Calculated properties

[r2SCAN+rVV10] bare Si(111), with adatoms and rest atoms (2×2), etch step CF4(g) → CF3 (on 1 Si) + F (on 1 Si), with the surface's Si-Si parted (CF4 breaking its C-F bond), 1.54 nm² cell: difference in zero-point energy between the transition state and the adsorbed state (TS minus adsorbed) = -0.05 eV, ZPE correction to the transition-state energy (vs. separated reactants) = -0.04 eV, change in zero-point energy on adsorption, before reaction = 0.01 eV, zero-point correction to ΔEr, infinitely separated reactants to product = 0.00 eV